DFT results

Ni3Si in Pm-3m, +2% biaxial strain in the (110) plane
functional: MS-PBEl
mean atomic volume: 10.7 Å³/atom